Simulation summary

DFT-r2SCAN run on ZrCuAgAl (space group F-43m) finished: interband ε2 (3 eV) = 11, interband ε2 (5 eV) = 13
r2SCAN+U+rVV10 run on Fr2CrBr4 (space group I4/mmm) finished: interband ε2 (0.5 eV) = 0.41, interband ε2 (0.75 eV) = 1.8, interband ε2 (1 eV) = 1.9, interband ε2 (1.25 eV) = 0.83, interband ε2 (1.5 eV) = 0.32, interband ε2 (2 eV) = 0.02
r2SCAN+rVV10 run on NbS2 (space group R-3m) finished: interband ε2 (0.5 eV) = 0.51, interband ε2 (0.75 eV) = 4.6, interband ε2 (1 eV) = 11, interband ε2 (1.25 eV) = 10, interband ε2 (1.5 eV) = 10, interband ε2 (2 eV) = 5.2
DFT-r2SCAN run on WPt6Au (space group P4/mmm) finished: interband ε2 (0.5 eV) = 71, interband ε2 (0.75 eV) = 68, interband ε2 (1 eV) = 58, interband ε2 (1.25 eV) = 54, interband ε2 (1.5 eV) = 57, interband ε2 (2 eV) = 45
DFT-r2SCAN run on Hf4CNS2 (space group P-3m1) finished: interband ε2 (3 eV) = 11, interband ε2 (5 eV) = 5.9
DFT-r2SCAN run on TiZn2Sn (space group P4/mmm) finished: interband ε2 (3 eV) = 16, interband ε2 (5 eV) = 15
DFT-r2SCAN run on V2CuSn (space group P4/mmm) finished: interband ε2 (0.5 eV) = 23, interband ε2 (0.75 eV) = 20, interband ε2 (1 eV) = 14, interband ε2 (1.25 eV) = 16, interband ε2 (1.5 eV) = 20, interband ε2 (2 eV) = 24
DFT-r2SCAN run on YRh3SiB (space group P-6m2) finished: interband ε2 (3 eV) = 8.7, interband ε2 (5 eV) = 7.8
DFT-r2SCAN run on LaRuIrGa2 (space group I-4m2) finished: interband ε2 (3 eV) = 13, interband ε2 (5 eV) = 9.2
DFT-r2SCAN run on Y4AgZn3 (space group R-3m) finished: interband ε2 (0.5 eV) = 41, interband ε2 (0.75 eV) = 18, interband ε2 (1 eV) = 15, interband ε2 (1.25 eV) = 15, interband ε2 (1.5 eV) = 16, interband ε2 (2 eV) = 14
DFT-r2SCAN run on Zr3NiIr2Zn3 (space group P-62m) finished: interband ε2 (3 eV) = 15, interband ε2 (5 eV) = 8.4
DFT-r2SCAN run on CaLaPtCu (space group Amm2) finished: interband ε2 (0.5 eV) = 64, interband ε2 (0.75 eV) = 49, interband ε2 (1 eV) = 32, interband ε2 (1.25 eV) = 22, interband ε2 (1.5 eV) = 16, interband ε2 (2 eV) = 12
DFT-r2SCAN run on CmPt2 (space group Fd-3m) finished: interband ε2 (0.5 eV) = 47, interband ε2 (0.75 eV) = 59, interband ε2 (1 eV) = 39, interband ε2 (1.25 eV) = 31, interband ε2 (1.5 eV) = 23, interband ε2 (2 eV) = 28
DFT-r2SCAN run on Mg2Au (space group P-62m) finished: interband ε2 (0.5 eV) = 153, interband ε2 (0.75 eV) = 76, interband ε2 (1 eV) = 31, interband ε2 (1.25 eV) = 23, interband ε2 (1.5 eV) = 24, interband ε2 (2 eV) = 16
r2SCAN+rVV10 run on Sb16S3 (space group R-3m) finished: interband ε2 (3 eV) = 19, interband ε2 (5 eV) = 5.5
r2SCAN+rVV10 run on BaIrGeBi (space group P4/nmm) finished: interband ε2 (3 eV) = 7.6, interband ε2 (5 eV) = 6.6
DFT-r2SCAN run on Sc2Zn (space group Cmcm) finished: interband ε2 (0.5 eV) = 62, interband ε2 (0.75 eV) = 32, interband ε2 (1 eV) = 28, interband ε2 (1.25 eV) = 25, interband ε2 (1.5 eV) = 17, interband ε2 (2 eV) = 16
DFT-r2SCAN run on Sc3PtIn3Sn2 (space group P-62m) finished: interband ε2 (3 eV) = 24, interband ε2 (5 eV) = 8.7
DFT-r2SCAN run on LaY2Pd2 (space group P4/mbm) finished: interband ε2 (0.5 eV) = 87, interband ε2 (0.75 eV) = 45, interband ε2 (1 eV) = 33, interband ε2 (1.25 eV) = 26, interband ε2 (1.5 eV) = 23, interband ε2 (2 eV) = 18
DFT-r2SCAN run on ZrRhAu2 (space group P4/nmm) finished: interband ε2 (0.5 eV) = 41, interband ε2 (0.75 eV) = 30, interband ε2 (1 eV) = 18, interband ε2 (1.25 eV) = 19, interband ε2 (1.5 eV) = 20, interband ε2 (2 eV) = 18
DFT-r2SCAN run on Ti4Zn3 (space group P6/mmm) finished: interband ε2 (3 eV) = 10, interband ε2 (5 eV) = 6.5
DFT-r2SCAN run on Nb5Pd2 (space group I4/mmm) finished: interband ε2 (3 eV) = 23, interband ε2 (5 eV) = 13
DFT-r2SCAN run on Sr3Ag4Si4 (space group Immm) finished: interband ε2 (3 eV) = 8.7, interband ε2 (5 eV) = 6.8
DFT-r2SCAN run on BaPd2In2 (space group I4/mmm) finished: interband ε2 (0.5 eV) = 82, interband ε2 (0.75 eV) = 52, interband ε2 (1 eV) = 37, interband ε2 (1.25 eV) = 27, interband ε2 (1.5 eV) = 19, interband ε2 (2 eV) = 8.5
DFT-r2SCAN run on Mg4Pt3Au (space group R-3m) finished: interband ε2 (0.5 eV) = 66, interband ε2 (0.75 eV) = 32, interband ε2 (1 eV) = 19, interband ε2 (1.25 eV) = 11, interband ε2 (1.5 eV) = 11, interband ε2 (2 eV) = 16
DFT-r2SCAN run on Rh5Ga4Ge (space group P4/mmm) finished: interband ε2 (0.5 eV) = 79, interband ε2 (0.75 eV) = 34, interband ε2 (1 eV) = 25, interband ε2 (1.25 eV) = 19, interband ε2 (1.5 eV) = 17, interband ε2 (2 eV) = 15
DFT-r2SCAN run on Sc5Au6Al (space group Immm) finished: interband ε2 (3 eV) = 9.4, interband ε2 (5 eV) = 9.2
DFT-r2SCAN run on YAuIn2 (space group Cmcm) finished: interband ε2 (3 eV) = 16, interband ε2 (5 eV) = 5.3
DFT-r2SCAN run on Cu2CoGa (space group F-43m) finished: interband ε2 (0.5 eV) = 34, interband ε2 (0.75 eV) = 24, interband ε2 (1 eV) = 30, interband ε2 (1.25 eV) = 34, interband ε2 (1.5 eV) = 32, interband ε2 (2 eV) = 19
DFT-r2SCAN run on Zr6GaBi (space group Pm-3) finished: interband ε2 (0.5 eV) = 107, interband ε2 (0.75 eV) = 55, interband ε2 (1 eV) = 43, interband ε2 (1.25 eV) = 33, interband ε2 (1.5 eV) = 25, interband ε2 (2 eV) = 21
DFT-r2SCAN run on La2In3Si2 (space group C2/m) finished: interband ε2 (3 eV) = 15, interband ε2 (5 eV) = 7.7
DFT-r2SCAN run on CsCd2F6 (space group P-31m) finished: interband ε2 (3 eV) = 0.01, interband ε2 (5 eV) = 0.04